| Crystal | Case | Method | Remark | Result |
|---|---|---|---|---|
| the reaction Cu(hfac)(cod)* + O* → Cu(cod)* + CF3C(O)2CHC(CF3)O* on Cu(111) | cod: 1,5-cyclooctadiene, hfac: hexafluoroacetylacetonate | rev-vdW-DF2 | this method puts whole depositions too far uphill | surface reaction energy ΔE, each adsorbate in its own cell -0.22 eV |
| elementary step Al(N(CH<sub>3</sub>)<sub>2</sub>)3I(ads) → Al(N(CH<sub>3</sub>)<sub>2</sub>)3(ads) + I(ads) on ZrAl<sub>3</sub>(110) (D0₂₃ structure, Al termination) | - | rev-vdW-DF2 | this method puts whole depositions too far uphill | surface reaction energy ΔE, each adsorbate in its own cell -0.69 eV |
| HfAl<sub>2</sub>O<sub>5</sub> in non-crystalline form | reaction Hf-O + HCl → Hf-Cl + H-O of one molecule with one Hf-O bond, at one 2.07 Å bond picked as typical, with the attacked Hf bonded to 7 O, and the leaving O to 1 Al and 2 Hf at angles of 109° and 114° to the bond | rev-vdW-DF2 on r²SCAN+rVV10 geometries | the same calculation in r2SCAN+rVV10 missed its lab check on reaction energies; a learned potential made the glass; other bonds change too; the search is unsure in glasses with a metal; the molecule falls apart with no barrier; the attacked bond doesn't fully break | ΔE<sub>rxn</sub> (vs. free molecule + empty glass, negative = favourable) 2.18 eV |
| the reaction hfac* → CF2C(O)CHC(CF3)O* + F* on Al/Cu-terminated η2-CuAl(001) (axes b < c < a) | hfac: hexafluoroacetylacetonate | RPBE//rev-vdW-DF2 | not checked against measurements | surface reaction energy ΔE, each adsorbate in its own cell -2.03 eV |
| reaction Ni(tmeda)Cl* + AlH(CH3)2Cl* → Ni(tmeda)(CH3)Cl* + AlH(CH3)Cl* on Al-terminated NiAl(100) | tmeda: tetramethylethylenediamine | RPBE//rev-vdW-DF2 | this method puts whole depositions too far uphill; a bond is so stretched that an adsorbate may be little more than its pieces | surface reaction energy ΔE, each adsorbate in its own cell 0.37 eV |
| hydroxylated monoclinic HfO<sub>2</sub>(-111) surface bearing 2.3 terminal OH and 2.3 bridging OH per nm² | reaction O-H* + NbCl5 → O-NbCl4* + HCl (first ligand exchange), 1.31 nm² cell | RPBE//r²SCAN+rVV10 | not checked against measurements | energy of reaction ΔE<sub>r</sub> at the most favourable site studied (reactants and products both separated) -0.52 eV |
| MgAl<sub>2</sub>O<sub>4</sub> in non-crystalline form | reaction Al-O + HF → Al-F + H-O of one molecule with one Al-O bond, at one 1.84 Å bond picked for a low transition state, with the attacked Al bonded to 5 O, and the leaving O to 2 Al and 1 Mg at angles of 94° and 141° to the bond | rev-vdW-DF2 on r²SCAN+rVV10 geometries | the same calculation in r2SCAN+rVV10 missed its lab check on reaction energies; a learned potential made the glass; other bonds change too; the search is unsure in glasses with a metal; the attacked bond doesn't fully break | ΔE<sub>rxn</sub> (vs. free molecule + empty glass, negative = favourable) -1.19 eV |
| dissociation of adsorbed SiH<sub>3</sub>Cl into SiH<sub>2</sub>Cl* and H* on Si-terminated MoSi<sub>2</sub>(112) (tetragonal phase) bearing 4.0 N(CH<sub>3</sub>)<sub>2</sub> per nm² | 1.24 nm² cell | RPBE//rev-vdW-DF2 | not checked against measurements | surface reaction energy ΔE, each adsorbate in its own cell 0.07 eV |
| fluorinated bixbyite In2O3(111), with 10.1 F per nm² | etch step *InF3 + *O + HF(g) + HF(g) → *InF3-F + *O-H + HF(g) (HF splitting its H-F bond over InF3 and O, with a second HF as the proton's relay), at a site with one In that starts bonded to O at 2.09, O at 2.17, O at 2.29, F at 2.11, F at 2.16 and F at 2.24 Å, 1.78 nm² cell | HSE06-D3(BJ)//r²SCAN+rVV10 | not checked against measurements; a surface atom is also pulled from its site; the surface has many forms, and lower ones may exist | ΔE (separated reactants → separated products) -0.26 eV; relative energy of the adsorbed product state (separated reactants = 0) -0.56 eV; desorption energy of the gas-phase product 0.31 eV |
| reaction BH<sub>3</sub>* + Br* → BH<sub>2</sub>* + HBr* on Mo(321) precovered with 6.3 Br per nm² | 1.11 nm² cell | rev-vdW-DF2 | not checked against measurements | surface reaction energy ΔE, each adsorbate in its own cell 1.51 eV |
| mono-H-terminated Ge(111), one H per top-layer Ge | etch step (*Ge)GeF3 + F(g) → *Ge• + GeF4(g) (F• breaking the last Ge-Ge back bond; once the site has reacted with 2 HF), 1.25 nm² cell | HSE06-D3(BJ)//r²SCAN+rVV10 | not checked against measurements; its electronic state is in doubt | ΔE<sub>rxn</sub> (separated reactants → separated products) -2.73 eV; reaction energy with products still adsorbed, relative to the separated reactants -3.05 eV; product desorption energy 0.32 eV |
| the reaction NiCp(NO)* → Ni(NO)* + (Cp)* on Al-terminated Ni2Al3(10-11) | - | r²SCAN+rVV10//rev-vdW-DF2 | this method puts whole depositions too far uphill; a ligand is bound by another atom than usual | surface reaction energy ΔE, each adsorbate in its own cell -0.41 eV |
| CH<sub>3</sub>CH<sub>2</sub>I* → CH<sub>3</sub>CHI* + H* on Ru(0001) precovered with 11.8 F/nm² | 1.02 nm² cell | optB88-vdW//rev-vdW-DF2 | not checked against measurements | surface reaction energy ΔE, each adsorbate in its own cell 1.69 eV |
| the reaction (EtCp)* → CH3CH2CCHCHCHCH* on Co/Si-terminated CoSi2(110) | - | RPBE//rev-vdW-DF2 | not checked against measurements | surface reaction energy ΔE, each adsorbate in its own cell 0.34 eV |
| clean W(110) | reaction Ta(NMe2)5 → Ta(NMe2)4* + NMe2* (dissociative adsorption), 1.13 nm² cell | rev-vdW-DF2//r²SCAN+rVV10 | not checked against measurements; other bonds change too | reaction energy from separated reactants to product -2.99 eV |
| OH-capped 4H-SiC(0001), one OH per top-layer Si atom | reaction O-H* + SiH3(NiPr2) → O-SiH3* + HNiPr2 (first ligand exchange), 0.98 nm² cell | RPBE//r²SCAN+rVV10 | not checked against measurements; on the hexagonally stacked one of this polytype's two terraces; the by-product is still bonded | energy change from separated reactants to products still adsorbed on the surface 1.40 eV |